DFT results

We ran HSE06 + one-dimensional multiphonon theory on P on Si's site next to a vacancy of Si in 4H-SiC (P63mc) (on the hexagonal site of Si and the quasi-cubic site of Si, net spin 3 μB at charge 0 and 2 μB at charge -1, in a metastable form at charge 0) (remark: from an extrapolated curve; other routes probably dominate; such values missed their lab check badly, and real capture can be far faster) and found that its σn(T = 300 K) for direct multiphonon capture of an electron at a defect of charge 0 is 1.3e-21 cm², its σn(T = 150 K) for direct multiphonon capture of an electron at a defect of charge 0 is 1.1e-21 cm², its σn(T = 450 K) for direct multiphonon capture of an electron at a defect of charge 0 is 2.5e-21 cm², its Cn (300 K, direct multiphonon capture, defect charge q = 0 before capture) is 2.6e-14 cm³/s and its activation energy of the electron capture cross-section near 300 K, charge state 0 is 0.03 eV.
When Y on Al's site next to a vacancy of O in alpha-Al2O3 (R-3c) (net spin 0 μB at charge +2 and 1 μB at charge +1, in a metastable form at charge +2) is calculated with r2SCAN + one-dimensional multiphonon theory with HSE06 coupling (remark: other routes probably dominate; such values missed their lab check badly, and real capture can be far faster), the σp (direct multiphonon, 300 K, q = +1) is 9.7e-23 cm².
We ran r2SCAN + one-dimensional multiphonon theory with HSE06 coupling on Sn on In's site next to a vacancy of In in bixbyite In2O3 (Ia-3) (on the In site with 6 O neighbours at a mean 2.18 Å and the In site with 6 O neighbours at a mean 2.19 Å, net spin 1 μB at charge +1 and 0 μB at charge 0) (remark: one charge is never the lowest (negative U); a lower electronic state was found; the host also self-traps holes; from an extrapolated curve; such values missed their lab check badly, and real capture can be far faster) and found that its σp (direct multiphonon, 300 K, q = 0) is 7.2e-15 cm².
We ran DD-r2SCAN + one-dimensional multiphonon theory with HSE06 coupling on a Ge–Zn defect pair (Ge_Si–Zn_Si) in diamond cubic Si (Fd-3m) (net spin 2 μB at charge 0 and 1 μB at charge -1) (remark: the spin is unsure; from an extrapolated curve; such values missed their lab check badly, and real capture can be far faster) and found that its σp (direct multiphonon, 300 K, q = -1) is 2.3e-14 cm².
When Hf on In's site next to interstitial O in InGaZnO4 (P2/m) (with its cations ordered, on the In site with 6 O neighbours at a mean 2.19 Å, net spin 1 μB at charge 0 and 0 μB at charge -1) is calculated with DD-r2SCAN + one-dimensional multiphonon theory with HSE06 coupling (remark: one charge is never the lowest (negative U); other routes probably dominate; such values missed their lab check badly, and real capture can be far faster), the σn(T = 300 K) for direct multiphonon capture of an electron at a defect of charge 0 is 2.3e-18 cm² and the σp (direct multiphonon, 300 K, q = -1) is 1.2e-20 cm².
We ran DD-r2SCAN + one-dimensional multiphonon theory with HSE06 coupling on a B–C defect pair (B_Si–C_Si) in β-Si3N4 (net spin 0 μB at charge -1 and 1 μB at charge -2) (remark: the pair isn't bound at some charges; from an extrapolated curve; such values missed their lab check badly, and real capture can be far faster) and found that its σn(T = 300 K) for direct multiphonon capture of an electron at a defect of charge -1 is 1.9e-18 cm².
We ran r2SCAN + one-dimensional multiphonon theory with HSE06 coupling on a Ca–vacancy defect pair (Ca_Ga–V_Ga) in β-Ga2O3 (on the Ga site with 4 O neighbours at a mean 1.84 Å and the Ga site with 6 O neighbours at a mean 2.00 Å, net spin 0 μB at charge -2 and 1 μB at charge -3, in a metastable form at charge -2) (remark: one charge is never the lowest (negative U); may be a broken-symmetry spin state; the pair isn't bound at some charges; an unsure charge correction; the host also self-traps holes; from an extrapolated curve; other routes probably dominate; near or past the s-wave limit, so it only shows fast capture; such values missed their lab check badly, and real capture can be far faster) and found that its σp (direct multiphonon, 300 K, q = -3) is 6.4e-14 cm².
We ran HISS + one-dimensional multiphonon theory with HSE06 coupling on a N interstitial defect (N_i) in ZrHfO4 (Pc) (net spin 1 μB at charge -2 and 0 μB at charge -3) (remark: one charge is never the lowest (negative U); the same atoms are lower as another defect; such values missed their lab check badly, and real capture can be far faster) and found that its σn(T = 300 K) for direct multiphonon capture of an electron at a defect of charge -2 is 4.3e-22 cm².
We ran HISS + one-dimensional multiphonon theory with HSE06 coupling on a C interstitial defect (C_i) in baddeleyite (ZrO2) (net spin 1 μB at charge +1 and 0 μB at charge 0) (remark: one charge is never the lowest (negative U); near or past the s-wave limit, so it only shows fast capture; such values missed their lab check badly, and real capture can be far faster) and found that its σn(T = 300 K) for direct multiphonon capture of an electron at a defect of charge +1 is 1.4e-14 cm².
We ran DD-r2SCAN + one-dimensional multiphonon theory with HSE06 coupling on an O self-interstitial (O_i) in ferroelectric orthorhombic HfO2 (net spin 0 μB at charge +2 and 1 μB at charge +1, in a metastable form at charge +2) (remark: a lower electronic state was found; one charge is never the lowest (negative U); one vibration describes it poorly; such values missed their lab check badly, and real capture can be far faster) and found that its σp (direct multiphonon, 300 K, q = +1) is 8.6e-23 cm².
When an Al–P defect pair (Al_Ga–P_N) in wurtzite GaN (P6_3mc) (net spin 1 μB at charge +1 and 0 μB at charge 0) is calculated with r2SCAN + one-dimensional multiphonon theory with HSE06 coupling (remark: the pair isn't bound at some charges; one charge would lose its carrier to a band; depends on the cell's size; such values missed their lab check badly, and real capture can be far faster), the σp (direct multiphonon, 300 K, q = 0) is 2.5e-16 cm².
We ran HSE06 + one-dimensional multiphonon theory on a Ga-on-As antisite (Ga_As) in zincblende GaAs (F-43m) (net spin 1 μB at charge -1 and 0 μB at charge -2) (remark: such values missed their lab check badly, and real capture can be far faster) and found that its σn(T = 300 K) for direct multiphonon capture of an electron at a defect of charge -1 is 5.2e-19 cm², its σn(T = 150 K) for direct multiphonon capture of an electron at a defect of charge -1 is 4.7e-20 cm², its σn(T = 450 K) for direct multiphonon capture of an electron at a defect of charge -1 is 1.4e-18 cm², its Cn (300 K, direct multiphonon capture, defect charge q = -1 before capture) is 2.5e-11 cm³/s and its activation energy of the electron capture cross-section near 300 K, charge state -1 is 0.07 eV.
When Ag on Zn's site next to a vacancy of Zn in wurtzite ZnO (P63mc) (net spin 1 μB at charge -2 and 0 μB at charge -3) is calculated with HISS + one-dimensional multiphonon theory with HSE06 coupling (remark: the pair isn't bound at some charges; an unsure charge correction; from an extrapolated curve; other routes probably dominate; depends on where the coupling is taken; such values missed their lab check badly, and real capture can be far faster), the σp (direct multiphonon, 300 K, q = -3) is 3.3e-21 cm².
We ran DD-r2SCAN + one-dimensional multiphonon theory with HSE06 coupling on interstitial P in zinc-blende InP (F-43m) (net spin 0 μB at charge +3 and 1 μB at charge +2) (remark: one charge is never the lowest (negative U); one vibration describes it poorly; from an extrapolated curve; other routes probably dominate; depends on where the coupling is taken; such values missed their lab check badly, and real capture can be far faster) and found that its σn(T = 300 K) for direct multiphonon capture of an electron at a defect of charge +3 is 1.3e-17 cm².
When substitutional Hg on the Ge site (Hg_Ge) in rutile GeO2 (P4_2/mnm) (net spin 1 μB at charge -1 and 0 μB at charge -2) is calculated with HISS + one-dimensional multiphonon theory with HSE06 coupling (remark: other routes probably dominate; such values missed their lab check badly, and real capture can be far faster), the σn(T = 300 K) for direct multiphonon capture of an electron at a defect of charge -1 is 2.3e-22 cm².
We ran DD-r2SCAN + one-dimensional multiphonon theory with HSE06 coupling on a F interstitial defect (F_i) in quartz (SiO2) (P3_221) (net spin 0 μB at charge +1 and 1 μB at charge 0, in a metastable form at charge +1) (remark: the same atoms are lower as another defect; one vibration describes it poorly; from an extrapolated curve; other routes probably dominate; such values missed their lab check badly, and real capture can be far faster) and found that its σn(T = 300 K) for direct multiphonon capture of an electron at a defect of charge +1 is 4.1e-17 cm².